{"compound": "the gas-phase reaction Co(CO)2(NO)(OH2) → Co(CO)(NO)(OH2) + CO", "method": "r2SCAN-D4//PBE0-D3(BJ)", "remark": "this method missed its lab check; the functionals disagree widely", "bond strength as the dissociation enthalpy at T = 298 K [kJ mol⁻¹]": 159.1}
{"compound": "the gas-phase reaction In(C5Me5) → In + C5Me5", "method": "ωB97M(2)//PBE0-D3(BJ)", "remark": "not checked against measurements; spin-orbit coupling is treated only roughly", "bond strength as the dissociation enthalpy at T = 298 K [kJ mol⁻¹]": 289.8}
{"compound": "gas-phase reaction YCl2 → YCl + Cl", "method": "r2SCAN-D4//PBE0-D3(BJ)", "remark": "not checked against measurements", "bond strength as the dissociation enthalpy at T = 298 K [kJ mol⁻¹]": 501.2}
{"compound": "gas-phase reaction SbCl2(OiPr) → SbCl2 + OiPr", "method": "PBE0-D3(BJ)", "remark": "not checked against measurements", "bond strength as the dissociation enthalpy at T = 298 K [kJ mol⁻¹]": 297.2, "reaction entropy at 298 K and 1 bar [J/(mol K)]": 187}
{"compound": "the gas-phase reaction ScCl2 → ScCl + Cl", "method": "r2SCAN-D4//PBE0-D3(BJ)", "remark": "not checked against measurements; a ground state's spin is unsure", "bond strength as the dissociation enthalpy at T = 298 K [kJ mol⁻¹]": 502.8}
{"compound": "gas-phase reaction FeF2 → FeF + F", "method": "CCSD(T)//PBE0-D3(BJ)", "remark": "a ground state's spin is unsure", "bond strength as the dissociation enthalpy at T = 298 K [kJ mol⁻¹]": 558.6}
{"compound": "gas-phase reaction TiCl3I → TiCl3 + I", "method": "r2SCAN-D4//PBE0-D3(BJ)", "bond strength as the dissociation enthalpy at T = 298 K [kJ mol⁻¹]": 256.1}
{"compound": "gas-phase reaction GeH2Me2 → GeH2Me + Me", "method": "ωB97M-V//PBE0-D3(BJ)", "bond strength as the dissociation enthalpy at T = 298 K [kJ mol⁻¹]": 329.4, "Gibbs free energy of reaction at 298 K and 1 bar [kJ mol⁻¹]": 280, "Gibbs free energy of reaction at 500 K and 1 bar [kJ mol⁻¹]": 246, "Gibbs free energy of reaction at 700 K and 1 bar [kJ mol⁻¹]": 213}
{"compound": "gas-phase reaction Y(Me-amd)3 → Y(Me-amd)2 + Me-amd", "system": "Me-amd: N,N'-dimethylacetamidinato", "method": "ωB97M-V//PBE0-D3(BJ)", "remark": "not checked against measurements", "bond strength as the dissociation enthalpy at T = 298 K [kJ mol⁻¹]": 483.8, "Gibbs free energy of reaction at 298 K and 1 bar [kJ mol⁻¹]": 427, "Gibbs free energy of reaction at 500 K and 1 bar [kJ mol⁻¹]": 386, "Gibbs free energy of reaction at 700 K and 1 bar [kJ mol⁻¹]": 345}
{"compound": "gas-phase reaction MoCl5(hmds) → MoCl5 + hmds", "system": "hmds: bis(trimethylsilyl)amido", "method": "ωB97M-V//PBE0-D3(BJ)", "remark": "not checked against measurements; unsure, as CCSD(T) disagrees", "bond strength as the dissociation enthalpy at T = 298 K [kJ mol⁻¹]": 128.8, "Gibbs free energy of reaction at 298 K and 1 bar [kJ mol⁻¹]": 60, "Gibbs free energy of reaction at 500 K and 1 bar [kJ mol⁻¹]": 13, "Gibbs free energy of reaction at 700 K and 1 bar [kJ mol⁻¹]": -34}
{"compound": "gas-phase reaction AgCp → Ag + Cp", "method": "ωB97M(2)//PBE0-D3(BJ)", "remark": "not checked against measurements", "bond strength as the dissociation enthalpy at T = 298 K [kJ mol⁻¹]": 153.7}
{"compound": "gas-phase reaction LaEtCl2 → LaCl2 + Et", "method": "CCSD(T)//PBE0-D3(BJ)", "remark": "not checked against measurements", "bond strength as the dissociation enthalpy at T = 298 K [kJ mol⁻¹]": 267.8}
{"compound": "gas-phase reaction AlCl2(hmds) → AlCl2 + hmds", "system": "hmds: bis(trimethylsilyl)amido", "method": "r2SCAN-D4//PBE0-D3(BJ)", "remark": "not checked against measurements", "bond strength as the dissociation enthalpy at T = 298 K [kJ mol⁻¹]": 442.1}
{"compound": "gas-phase reaction Os(PF3)5 → Os(PF3)4 + PF3", "method": "ωB97M-V//PBE0-D3(BJ)", "remark": "this method missed its lab check", "bond strength as the dissociation enthalpy at T = 298 K [kJ mol⁻¹]": 219.7, "Gibbs free energy of reaction at 298 K and 1 bar [kJ mol⁻¹]": 165, "Gibbs free energy of reaction at 500 K and 1 bar [kJ mol⁻¹]": 125, "Gibbs free energy of reaction at 700 K and 1 bar [kJ mol⁻¹]": 87}
{"compound": "gas-phase reaction MgCl(NMe2) → MgCl + NMe2", "method": "PBE0-D3(BJ)", "remark": "not checked against measurements", "bond strength as the dissociation enthalpy at T = 298 K [kJ mol⁻¹]": 256.3, "reaction entropy at 298 K and 1 bar [J/(mol K)]": 161}
{"compound": "gas-phase reaction AlF2 → AlF + F", "method": "CCSD(T)//PBE0-D3(BJ)", "remark": "not checked against measurements", "bond strength as the dissociation enthalpy at T = 298 K [kJ mol⁻¹]": 439.1}